With DFT-r2SCAN, we obtain for KF [P63/mmc] a unit-cell edge length a of 3.657 Å, a c of 6.446 Å, a volumetric mass density of 2.585 g/cm^3, an average nearest-neighbor distance of 2.656 Å and an average nearest-neighbor distance around K (CN = 6) of 2.656 Å. Measurements on KF (cubic, Fm-3m) find a density of 2.481 g/cm³. Calculations on europium-site titanium (TiEu) in fergusonite-type europium orthoniobate (site fraction 1/4) with DFT-PBEsol yield a unit-cell edge length a of 7.184 Å, a unit-cell parameter b of 10.94 Å, a c of 5.103 Å, an average distance from the impurity site to the 8 nearest atoms of 2.133 Å and a ΔV$_{atom}$/V$_{atom}$ of -4.776 %. With DFT-r2SCAN, we obtain for Y2ScAlO6 [R-3] a unit-cell edge length a of 5.483 Å, a c of 13.08 Å, a volumetric mass density of 5.060 g/cm^3, an average nearest-neighbor distance of 1.986 Å and a minimum nearest-neighbour distance of 1.904 Å. With DFT-PBEsol, we obtain for a (100) slab of Ba$_3$Al$_2$Sn$_2$ (thickness t ≈ 11 Å) a unit-cell edge length a of 5.144 Å, a unit-cell parameter b of 20.54 Å, an average nearest-neighbor distance of 3.048 Å and a thickness d from the bottommost to the topmost atom of 9.507 Å. With DFT-r2SCAN, we obtain for vanadium-site chromium ($\mathrm{Cr_{V}}$) (15-fold site) in V$_3$C [Cmcm] (site fraction 1/18) a unit-cell edge length a of 2.973 Å, a unit-cell parameter b of 8.454 Å, a c of 6.782 Å, an average distance from the impurity site to the 15 nearest atoms of 2.663 Å and a ΔV$_{atom}$/V$_{atom}$ of -0.628 %. With DFT-r2SCAN, we obtain for Ca$_2$Sb$_2$O$_2$Se$_3$ [C2/m] a unit-cell edge length a of 12.98 Å, a unit-cell parameter b of 3.927 Å, a c of 9.209 Å, a volumetric mass density of 4.954 g/cm^3, an average nearest-neighbor distance of 2.346 Å and a lattice parameter β (conventional cell) of 122.2 °. Calculations on Bi$_4$Ta$_2$O$_{11}$ [P$\bar{1}$] with DFT-HSE06 yield a unit-cell edge length a of 6.623 Å, a unit-cell parameter b of 7.651 Å and a c of 10.01 Å. With DFT-r2SCAN, we obtain for Zr substituting for Ti in TiNb2Ru3 [P4/mmm] (1 in 4) a unit-cell edge length a of 3.091 Å, a c of 9.755 Å, an average distance from the impurity site to the 8 nearest atoms of 2.711 Å and a ΔV$_{atom}$/V$_{atom}$ of 1.601 %. Calculations on Sb substituting for Hg (site 2 of 4) in Cd3Hg4Te7 [Cm] (1 in 8) with DFT-r2SCAN yield a unit-cell edge length a of 33.26 Å, a unit-cell parameter b of 4.644 Å, a c of 6.684 Å, an average distance from the impurity site to the 4 nearest atoms of 3.034 Å and a ΔV$_{atom}$/V$_{atom}$ of 2.124 %. Calculations on ordered Mg$_{0.25}$Cd$_{0.75}$S$_{0.75}$Te$_{0.25}$ [Cm] with DFT-r2SCAN yield a unit-cell edge length a of 27.80 Å, a unit-cell parameter b of 4.250 Å and a c of 7.332 Å. With DFT-r2SCAN, we obtain for Ta3NbW8 [P3m1] a unit-cell edge length a of 4.536 Å and a c of 11.08 Å. Calculations on NbMoN [P3m1] with DFT-r2SCAN yield a unit-cell edge length a of 3.086 Å and a c of 4.716 Å. With DFT-PBEsol, we obtain for Lu substituting for Gd (15-fold site) in Gd2Ni12As7 [P-6] (1 in 4) a unit-cell edge length a of 9.238 Å, a c of 3.785 Å, an average distance from the impurity site to the 15 nearest atoms of 3.010 Å and a ΔV$_{atom}$/V$_{atom}$ of -0.421 %. Calculations on Pd4SiP [Fddd] with DFT-r2SCAN yield a unit-cell edge length a of 7.972 Å, a unit-cell parameter b of 8.007 Å and a c of 11.56 Å. Calculations on nitrogen-site sulfur (SN) (next to 2 Mg and 2 Ta) in MgTa$_2$N$_4$ [Cmcm] (site fraction 1/24) with DFT-r2SCAN yield a unit-cell edge length a of 3.019 Å, a unit-cell parameter b of 9.983 Å, a c of 10.57 Å, an average distance from the impurity site to the 4 nearest atoms of 2.391 Å and a ΔV$_{atom}$/V$_{atom}$ of 2.412 %. Calculations on antimony-site silicon (SiSb) (next to 4 Ga) in Ga$_5$AlAs$_4$Sb$_2$ [P3m1] (site fraction 1/8) with DFT-r2SCAN yield a unit-cell edge length a of 4.080 Å, a c of 20.33 Å, an average distance from the impurity site to the 4 nearest atoms of 2.389 Å and a ΔV$_{atom}$/V$_{atom}$ of -1.437 %. With DFT-r2SCAN, we obtain for ordered Sn$_{0.1}$Ge$_{0.2}$Si$_{0.7}$ [P1] a unit-cell edge length a of 3.950 Å, a unit-cell parameter b of 5.597 Å and a c of 10.46 Å. Calculations on nitrogen-site carbon (CN) (next to 4 Ga and 2 Sc) in ordered Sc$_{0.4}$Ga$_{0.4}$Al$_{0.2}$N [C2/m] (site fraction 1/15) with DFT-r2SCAN yield a unit-cell edge length a of 10.09 Å, a unit-cell parameter b of 3.024 Å, a c of 7.476 Å, an average distance from the impurity site to the 6 nearest atoms of 2.175 Å and a ΔV$_{atom}$/V$_{atom}$ of 1.484 %. With DFT-r2SCAN, we obtain for Sr$_2$Pd$_4$ZnSi$_3$ [P$\bar{4}$m2] a unit-cell edge length a of 4.350 Å and a c of 9.903 Å. With DFT-r2SCAN, we obtain for antimony-site indium (InSb) in Ca$_2$Pd$_6$Sb$_3$ [P31m] (site fraction 1/9) a unit-cell edge length a of 7.662 Å, a c of 4.525 Å, an average distance from the impurity site to the 5 nearest atoms of 2.650 Å and a ΔV$_{atom}$/V$_{atom}$ of -0.383 %. Calculations on palladium-site platinum (PtPd) in Ca$_6$Pd$_2$Ge [P31m] (site fraction 1/6) with DFT-r2SCAN yield a unit-cell edge length a of 7.806 Å, a c of 4.674 Å, an average distance from the impurity site to the 9 nearest atoms of 3.149 Å and a ΔV$_{atom}$/V$_{atom}$ of -0.556 %. Calculations on hafnium-site titanium (TiHf) in hafnium diantimonide [I4/mcm] (site fraction 1/8) with DFT-r2SCAN yield a unit-cell edge length a of 6.798 Å, a c of 6.136 Å, an average distance from the impurity site to the 10 nearest atoms of 2.988 Å and a ΔV$_{atom}$/V$_{atom}$ of -1.071 %. With DFT-PBEsol, we obtain for oxygen-site nitrogen ($\mathrm{N_{O}}$) (3-fold site) in BaHfV$_2$O$_8$ [P$\bar{3}$m1] (12.5% N-doped) a unit-cell edge length a of 5.595 Å, a c of 7.279 Å, a mean separation between the doped site and its nearest neighbour (NN) of 1.746 Å and a ΔV$_{atom}$/V$_{atom}$ of 1.510 %. Calculations on ordered Sn$_{0.4}$Si$_{0.1}$Ge$_{0.5}$ [Cm] with DFT-r2SCAN yield a unit-cell edge length a of 14.10 Å, a unit-cell parameter b of 4.239 Å and a c of 10.43 Å.